DFT results

According to DD-PBE0 on HSE06 geometries, the complex formed by an Al-for-Si substitution and a vanadium-for-Si substitution in 4H-SiC (4H polytype, charge -1, spin 1/2, on the hexagonal site of Si and the quasi-cubic site of Si, about Cs symmetry, nucleus: Si with 4 C at 1.86 to 1.89 Å, 3.1 Å from the atom with the most spin, mean of 4 alike) (remark: the isotropic part lacks core polarization) has an isotropic ²⁹Si hyperfine coupling a of -28.9 MHz and an axial ²⁹Si hyperfine coupling b (A∥ = a + 2b) of -1.59 MHz.